## 1T-niobium(IV) selenide in P-3m1
DFT (LDA) results
remark: without LO-TO splitting
top zone-centre optical mode: 312 cm⁻¹